DFT results

Formula  System  Method  Remark  Reaction energy for uptake of the ligand [eV]
bare wurtzite ZnO(10-10)  reaction ZnCl2(CO)* + CO(g) → ZnCl2(CO)2* at a top Zn atom (originally bonded to 3 O), 1.34 nm² cell  RPBE//r2SCAN+rVV10  not checked against measurements; a state may be metastable  0.14
(110)-oriented ZnF2 surface  reaction Zn(Me2amd)* + F* + H(Me2amd)(g) → Zn(Me2amd)2* + HF(g) (Me2amd = N,N'-dimethylacetamidinate) at a top Zn atom (originally bonded to 5 F), in-plane supercell area: 1.65 nm2  rev-vdW-DF2//r2SCAN+rVV10  not checked against measurements; a state may be metastable  0.16
(001)-oriented SnF4 surface  reaction Sn(acac)* + F* + Sn(acac)2(g) → Sn(acac)2* + SnF(acac)(g) at a top Sn atom (originally bonded to 6 F), in-plane supercell area: 1.65 nm2  RPBE//r2SCAN+rVV10  not checked against measurements  -0.35
unmodified anatase TiO2(101)  reaction Ti(HCOO)3* + HCOOH(g) → Ti(HCOO)4* + H* (on O) at a top Ti atom (originally bonded to 5 O), in-plane supercell area: 1.55 nm2  r2SCAN+rVV10  not checked against measurements; a state may be metastable; the last uptake includes an O atom's return to its site  -1.13
HfF4(100) surface with one added formula unit of HfF4  reaction HfCl* + F* + SiCl4(g) → HfCl2* + SiFCl3(g) at the added Hf atom (originally bonded to 6 F), in-plane supercell area: 1.52 nm2  r2SCAN+rVV10  not checked against measurements  -0.27
(100)-oriented LiF surface  reaction Li* + F* + Al(CH3)3(g) → Li(CH3)* + AlF(CH3)2(g) at a top Li atom (originally bonded to 5 F), in-plane supercell area: 1.18 nm2  HSE06-D3(BJ)//r2SCAN+rVV10  not checked against measurements  1.42
(0001) surface of cobalt with one adatom  reaction CoCl2* + PMe3(g) → CoCl2(PMe3)* at the added Co atom (originally bonded to 3 Co), in-plane supercell area: 1.31 nm2  r2SCAN+rVV10  not checked against measurements; a state may be metastable  -2.05
fluorinated (-111) facet of m-HfO2 carrying 18.3 F per square nanometre  reaction HfBr2* + F* + HBr(g) → HfBr3* + HF(g) at a top Hf atom (originally bonded to already come out onto the surface, 6.3 Å from its site, and has 6 F), for a reconstructed variant of the surface, lateral cell area 1.31 nm²  r2SCAN+rVV10  not checked against measurements; the surface has many rebuilt forms, and lower ones may exist; the surface is metastable, as it has a lower form  0.28
fluorinated α-Al2O3(0001), with 10.2 F per nm²  reaction AlCl2* + F* + SiCl4(g) → AlCl3* + SiFCl3(g) at a top Al atom (originally bonded to 3 F and 3 O), in a rebuilt form of the surface, 1.37 nm² cell  HSE06-D3(BJ)//r2SCAN+rVV10  not checked against measurements; a state may be metastable; the starting site has a lower form; the surface has many rebuilt forms, and lower ones may exist  -0.01
(-111) surface of β-ZrF4  reaction Zr* + F* + Ga(NMe2)3(g) → Zr(NMe2)* + GaF(NMe2)2(g) at a top Zr atom (originally bonded to 6 F), in-plane supercell area: 1.80 nm2  HSE06-D3(BJ)//r2SCAN+rVV10  not checked against measurements  0.05
pristine amorphous HfO2 surface  reaction Hf(CF3COO)* + CF3COOH(g) → Hf(CF3COO)2* + H* (on O) at a top Hf atom (originally bonded to 5 O), in-plane supercell area: 1.19 nm2  r2SCAN+rVV10  not checked against measurements; a state may be metastable; one patch of a glass that a learned potential made  -2.36
amorphous SiO2 with 1.4 free OH groups per square nanometre  reaction Si* + CH3OH(g) → Si(OCH3)* + H* (on O) at a top Si atom (originally bonded to 4 O), in-plane supercell area: 1.45 nm2  ωB97M-V//r2SCAN+rVV10  not checked against measurements; one patch of a glass that a learned potential made; the site is in a strained three-membered ring; the surface is metastable, as it has a lower form  -1.85
ScF3(100), fivefold site  reaction Sc(HCOO)* + F* + HCOOH(g) → Sc(HCOO)2* + HF(g) at a top Sc atom (originally bonded to 5 F), in-plane supercell area: 1.62 nm2  ωB97M-V//r2SCAN+rVV10  not checked against measurements; a state may be metastable  -0.20
(010)-oriented YF3 surface  reaction Y* + F* + HCl(g) → YCl* + HF(g) at a top Y atom (originally bonded to 8 F), in-plane supercell area: 1.66 nm2  ωB97M-V//r2SCAN+rVV10  not checked against measurements  0.08
NiCl2(10-14)  reaction Ni(NMe2)* + Cl* + HNMe2(g) → Ni(NMe2)2* + HCl(g) at a top Ni atom (originally bonded to 5 Cl), 1.44 nm² cell  rev-vdW-DF2//r2SCAN+rVV10  not checked against measurements; its electronic state is in doubt  0.64
(01-12)-oriented InF3 surface  reaction In* + PMe3(g) → In(PMe3)* at a top In atom (originally bonded to 6 F), in-plane supercell area: 1.17 nm2  RPBE//r2SCAN+rVV10  not checked against measurements  -0.71
α-AlF3 (01-12) surface with one additional AlF3 unit on it  reaction Al(NMe2)2* + F* + Ga(NMe2)3(g) → Al(NMe2)3* + GaF(NMe2)2(g) at the added Al atom (originally bonded to 5 F), in-plane supercell area: 1.92 nm2  ωB97M-V//r2SCAN+rVV10  not checked against measurements  0.53
GaN(0001), with three F for every four top Ga atoms  reaction Ga* + F* + Al(CH3)3(g) → Ga(CH3)* + AlF(CH3)2(g) at a top Ga atom (originally bonded to 3 N and 3 F), 1.40 nm² cell  rev-vdW-DF2//r2SCAN+rVV10  not checked against measurements; the polar slab has an unscreened field  -1.22
(10-14)-oriented MgCl2 surface  reaction Mg* + THF(g) → Mg(THF)* at a top Mg atom (originally bonded to 5 Cl), in-plane supercell area: 1.56 nm2  RPBE//r2SCAN+rVV10  not checked against measurements  -0.48
amorphous-state AlOF  reaction AlH* + F* + SiH4(g) → AlH2* + SiH3F(g) at a top Al atom (originally bonded to 4 F and 2 O), for a reconstructed variant of the surface, lateral cell area 1.39 nm²  HSE06-D3(BJ)//r2SCAN+rVV10  not checked against measurements; a state may be metastable; one site of one small amorphous model  0.98
pristine MgO(100) surface  reaction Mg(CH3COO)* + CH3COOH(g) → Mg(CH3COO)2* + H* (on O) at a top Mg atom (originally bonded to 5 O), in-plane supercell area: 1.41 nm2  RPBE//r2SCAN+rVV10  not checked against measurements; a state may be metastable  -0.08
β-Si3N4(0001) with 6.0 F and 6.0 NH per nm²  reaction Si* + F* + HNMe2(g) → Si(NMe2)* + HF(g) at a top Si atom (originally bonded to 3 N and 1 F), 1.50 nm² cell  HSE06-D3(BJ)//r2SCAN+rVV10  not checked against measurements  0.85
GaF3(01-12), fivefold site  reaction Ga(NMe2)* + F* + HNMe2(g) → Ga(NMe2)2* + HF(g) at a top Ga atom (originally bonded to 5 F), in-plane supercell area: 2.01 nm2  HSE06-D3(BJ)//r2SCAN+rVV10  not checked against measurements; a state may be metastable; a structure isn't fully relaxed; its electronic state is in doubt  -0.76
β-Ga2O3 (010), clean surface  reaction Ga(CF3COO)* + CF3COOH(g) → Ga(CF3COO)2* + H* (on O) at a top Ga atom (originally bonded to 3 O), in-plane supercell area: 1.37 nm2  r2SCAN+rVV10  not checked against measurements; a state may be metastable; the surface is metastable, as it has a lower form  -3.16
bare (110) surface of rutile SnO2  reaction Sn(OCH3)2* + CH3OH(g) → Sn(OCH3)3* + H* (on O) at a top Sn atom (originally bonded to 5 O), in-plane supercell area: 1.29 nm2  rev-vdW-DF2//r2SCAN+rVV10  not checked against measurements; a state may be metastable; sensitive to the slab's thickness  -0.71
LaF3(0001)  reaction La* + F* + Zn(C2H5)2(g) → La(C2H5)* + ZnF(C2H5)(g) at a top La atom (originally bonded to 9 F), 1.33 nm² cell  RPBE//r2SCAN+rVV10  not checked against measurements  2.01
amorphous-state HfF4  reaction Hf(acac)* + F* + Sn(acac)2(g) → Hf(acac)2* + SnF(acac)(g) at a top Hf atom (originally bonded to 6 F), in-plane supercell area: 1.39 nm2  r2SCAN+rVV10  not checked against measurements; a state may be metastable; one site of one small amorphous model  -0.52
amorphous HfOF2  reaction Hf(hfac)* + F* + Hhfac(g) → Hf(hfac)2* + HF(g) at a top Hf atom (originally bonded to 6 F), 1.39 nm² cell  ωB97M-V//r2SCAN+rVV10  not checked against measurements; a state may be metastable; crowded by its periodic images; one site of one small amorphous model  -0.36
(111)-oriented SrF2 surface  reaction Sr(Me2amd)* + F* + H(Me2amd)(g) → Sr(Me2amd)2* + HF(g) (Me2amd = N,N'-dimethylacetamidinate) at a top Sr atom (originally bonded to 7 F), in-plane supercell area: 1.29 nm2  r2SCAN+rVV10  not checked against measurements  1.28